First-principles data

Task: estimate the r2SCAN result for IrB [P-6m2].
Answer: theoretical density 15.67 g/cm³, energy above the convex hull of competing phases 46 meV/atom, cohesion energy 6.87 eV per atom and Fermi-level density of states 0.41 per eV per atom

Task: estimate the r2SCAN result for Zr₄BSe₃ [P6₃/mmc, hexagonal].
Answer: theoretical density 6.74 g/cm³, energy above the convex hull of competing phases -11 meV/atom, cohesion energy 5.98 eV per atom and Fermi-level density of states 0.25 per eV per atom

Task: estimate the r2SCAN result for LiSnN [P6₃mc, hexagonal].
Answer: theoretical density 4.97 g/cm³ and cohesion energy 3.45 eV per atom

Task: estimate the r2SCAN result for K₇AuC₅₈ [P2/m, monoclinic].
Answer: theoretical density 2.24 g/cm³, energy above the convex hull of competing phases 31 meV/atom, cohesion energy 6.86 eV per atom and Fermi-level density of states 0.22 per eV per atom

Q: What does r2SCAN give for barium beryllium fluoride [I4₁/a, tetragonal]?
A: The theoretical density is 4.40 g/cm³ and the cohesion energy is 5.46 eV per atom.

Task: estimate the r2SCAN result for SrMg4Zn [Cmcm].
Answer: theoretical density 2.74 g/cm³, cohesion energy 1.78 eV per atom and Fermi-level density of states 0.37 per eV per atom

Q: What does r2SCAN+rVV10 give for BaSnS₂ [P2₁/c, monoclinic]?
A: The theoretical density is 4.62 g/cm³, the energy above the convex hull of competing phases is -15 meV/atom and the cohesion energy is 4.49 eV per atom.
Measurements on it find a density of 4.6298 g/cm³ (monoclinic, X-ray density).

Q: What does r2SCAN give for Li₂NiSn [F-43m, cubic]?
A: The theoretical density is 5.53 g/cm³, the energy above the convex hull of competing phases is 17 meV/atom, the cohesion energy is 3.09 eV per atom and the Fermi-level density of states is 0.42 per eV per atom.

Task: estimate the r2SCAN+rVV10 result for BeThN2 [I-42d].
Answer: theoretical density 9.39 g/cm³, energy above the convex hull of competing phases 442 meV/atom and cohesion energy 6.15 eV per atom
Experimentally, BeThN2 (hexagonal) has a density of 9.464 g/cm³ (X-ray density).

Q: What does r2SCAN give for LaRu₂Ga₂B [P4/mmm, tetragonal]?
A: The theoretical density is 8.23 g/cm³, the energy above the convex hull of competing phases is -104 meV/atom, the cohesion energy is 5.41 eV per atom and the Fermi-level density of states is 0.24 per eV per atom.

Task: estimate the r2SCAN+rVV10 result for hexagonal lithium zinc antimonide [P6₃mc, hexagonal].
Answer: theoretical density 5.38 g/cm³, energy above the convex hull of competing phases -52 meV/atom and cohesion energy 2.47 eV per atom
Experiment gives it a density of 5.222 g/cm³ (GaGeLi type).

Q: What does r2SCAN give for Sc₂RuZn₃ [R-3m, rhombohedral]?
A: The theoretical density is 6.63 g/cm³, the energy above the convex hull of competing phases is 6 meV/atom, the cohesion energy is 3.59 eV per atom and the Fermi-level density of states is 0.56 per eV per atom.

Q: What does r2SCAN give for Zr₃S₂ [P-62m, hexagonal]?
A: The theoretical density is 5.61 g/cm³, the energy above the convex hull of competing phases is 253 meV/atom, the cohesion energy is 5.84 eV per atom and the Fermi-level density of states is 0.19 per eV per atom.

Task: estimate the r2SCAN result for lead hafnium oxide [I4cm, tetragonal].
Answer: theoretical density 10.20 g/cm³ and cohesion energy 6.29 eV per atom

Q: What does r2SCAN+rVV10 give for epsilon-titanium(II) oxide?
A: The theoretical density is 5.21 g/cm³, the energy above the convex hull of competing phases is -81 meV/atom, the cohesion energy is 6.75 eV per atom and the Fermi-level density of states is 0.09 per eV per atom.
In experiments on TiO (cubic, Fm-3m), the density is 4.93 g/cm³. In experiments on TiO (phase not stated), the cohesive energy is 1238.8 kJ/mol (standard enthalpy of atomisation at 298 K).

Q: What does r2SCAN give for CaLaO(BO₃) [Pmm2, orthorhombic]?
A: The theoretical density is 4.23 g/cm³, the energy above the convex hull of competing phases is 321 meV/atom and the cohesion energy is 6.37 eV per atom.

Q: What does r2SCAN+rVV10 give for KSbO₂ [Ama2, orthorhombic]?
A: The theoretical density is 3.82 g/cm³, the energy above the convex hull of competing phases is 136 meV/atom and the cohesion energy is 3.91 eV per atom.

Q: What does r2SCAN give for Li₂MgAl [F-43m, cubic]?
A: The theoretical density is 1.49 g/cm³, the energy above the convex hull of competing phases is 26 meV/atom, the cohesion energy is 2.23 eV per atom and the Fermi-level density of states is 0.28 per eV per atom.

Q: What does r2SCAN+rVV10 give for La3Te4 [I-43d]?
A: The theoretical density is 6.84 g/cm³, the energy above the convex hull of competing phases is 1 meV/atom, the cohesion energy is 5.11 eV per atom and the Fermi-level density of states is 0.89 per eV per atom.

Task: estimate the PBEsol result for Ti₂Al₇C [R-3m, rhombohedral].
Answer: theoretical density 3.19 g/cm³ and Fermi-level density of states 0.48 per eV per atom

Task: estimate the r2SCAN result for CaCuP [P6₃/mmc, hexagonal].
Answer: theoretical density 4.07 g/cm³, energy above the convex hull of competing phases -133 meV/atom, cohesion energy 4.13 eV per atom and Fermi-level density of states 0.03 per eV per atom

Task: estimate the r2SCAN result for Sr₃Ca₂Ge₃ [I4cm, tetragonal].
Answer: theoretical density 3.80 g/cm³, energy above the convex hull of competing phases 61 meV/atom, cohesion energy 3.31 eV per atom and Fermi-level density of states 0.27 per eV per atom

Task: estimate the r2SCAN result for Ir₂AlGe₂ [P-3m1, trigonal].
Answer: theoretical density 11.67 g/cm³, energy above the convex hull of competing phases 173 meV/atom, cohesion energy 5.51 eV per atom and Fermi-level density of states 0.20 per eV per atom

Task: estimate the r2SCAN result for Sr2SF2 [P-3m1].
Answer: theoretical density 3.94 g/cm³, energy above the convex hull of competing phases 27 meV/atom and cohesion energy 5.16 eV per atom